Simulation summary

DFT-r2SCAN gives Hf dissolved in ScAl (space group Pm-3m, No. 221) (element-rich limits at μ_i = μ_i(pure element) or where a vacancy formation energy reaches zero, other compounds neglected) (remark: this method missed its lab check; this route is in doubt) a Q (V_Sc mechanism, equilibrium, Sc-rich, from the most stable site) of 3.54 eV and an Al-rich equilibrium activation enthalpy of diffusion via V_Sc, with its most stable site as the zero of energy of 1.93 eV.